Calculated properties

Compound  Space group  System  Functional  Remark  Isotropic ⁷³Ge hyperfine constant [MHz]  ⁷³Ge anisotropic hf coupling A_aniso (A∥ = A_iso + 2A_aniso) [MHz]
zinc-blende Si0.5Ge0.5  -  V(Si)–V(Ge) pair, an ordered alloy, charge -2, spin 1, about Cs symmetry, nucleus: Ge with 4 Si at 2.40 to 2.43 Å, 4.06 Å from the atom with the most spin, mean of 2 alike  r2SCAN on HSE06 geometries  the isotropic part lacks core polarization  -6.57  -0.93
rutile germanium oxide  P4_2/mnm  H(i)–V(Ge) pair, charge -2, spin 1/2, about Cs symmetry, nucleus: Ge with 6 O at 1.86 to 1.92 Å, 1.92 Å from the atom with the most spin  HSE  the isotropic part lacks core polarization  10.6  0.27
gallium(III) nitride  -  V(Ga)–Ge(Ga) pair, charge 0, spin 1, about C1 symmetry, nucleus: Ge with 4 N at 1.79 to 1.91 Å, part of the defect, 5.12 Å from the atom with the most spin  DD-PBE0 on HSE06 geometries  the isotropic part lacks core polarization  0.17  -0.02
germanium  -  N(Ge) center, at the measured lattice, charge 0, spin 1/2, about C3v symmetry, nucleus: Ge with 4 Ge at 2.45 to 2.47 Å, 6.35 Å from the atom with the most spin, mean of 6 alike  PBEsol on HSE06 geometries  probably depends on the cell's size; sensitive to the k-mesh; the isotropic part lacks core polarization  -12.5  -0.32
ordered Hf0.5Zr0.5O2  Pc  Ge(Hf) center, polar orthorhombic phase, Hf and Zr in alternate (001) planes, charge -1, spin 1/2, about C1 symmetry, nucleus: Ge with 3 O at 1.85 to 1.93 Å, part of the defect and with the most spin  PBEsol on HSE06 geometries  this charge is never the stable one; the isotropic part lacks core polarization  -1002  -10.9